Calculated properties

formula, symmetry, case, functional, Seebeck coefficient at 600 K and a hole concentration of 10¹⁹ cm⁻³ in the constant relaxation time approximation [μV/K], hole conductivity effective mass at 600 K and a carrier concentration of 10¹⁹ cm⁻³ [m_0], Nv*K* for 10¹⁹ holes/cm³ at T = 600 K, power factor S²σ at optimal hole doping at 600 K for a relaxation time of 10 fs [μW/(cm K²)], best-axis power factor S²σ at optimal hole doping at 600 K for a relaxation time of 10 fs [μW/(cm K²)], "best-to-worst-axis S²σ ratio at 600 K, at the hole concentration that maximizes the best-axis S²σ"
NaLiAg6Ni2Pd2O12, R3, "temperature: 600, bands: hse06, doping: 19", "Boltzmann transport at a constant relaxation time (r2SCAN's bands fitted to HSE06's, with spin-orbit coupling)", 572, 2.22, 2.7, 38.2, 53.3, 5.6